First-principles data

## WMoS3Se (P3m1), -2.25% biaxial strain in the (0001) plane
revTPSS results
theoretical smallest direct gap: 1.459 eV

## indium aluminum nitride (In2AlN3) (Immm, #71)
DFT-PBEsol results
bulk modulus: 198 GPa

## barium strontium titanium oxide (Ba2SrTi3O9) (P4mm, #99), (100) in-plane biaxial strain of +1.5%
DFT-PBEsol results
volume: 12.7 Å³ per atom

## hcp magnesium, (10-10) in-plane biaxial strain of +1.5%
MEAM (force field) results
energy relative to the unstrained cell: 2.182 meV/atom
mean in-plane stress, positive in tension: 0.982 GPa

## α-iron
DFT-PBEsol results
net moment: 2.12 μB per atom
measured: saturation moment per atom = 2.2 μB (bulk)

## GeVCSn (P3m1, #156)
r2SCAN+rVV10 results
remark: not the ground state
net moment: 0.44 μB per atom

## indium silver titanium oxide (InAgTi2O6) (I-42m, #121)
MACE-MPA-0+D3(BJ) (machine-learned potential) results
energy of formation: -2.26 eV per atom

## InGa3Sb4 (R3m), at 8 GPa
DFT-PBE results
volume: 27.5 Å³ per atom